r2SCAN shifted to the HSE06 gap gives In5GaS6 (P21/m) a b-axis refractive index at 589 nm of 2.99, a n(589 nm) at 27° from c of 3.03 and a refractive index for 589 nm light polarised at an angle of 24° to the a-axis of 3.31. r2SCAN shifted to the HSE06 gap predicts that NaScGe2O6 (C2/c) has a n(589 nm) at 5° from c of 1.76, a b-axis refractive index at 589 nm of 1.78 and a principal refractive index at 589 nm (axis close to the bc-plane normal) of 1.80.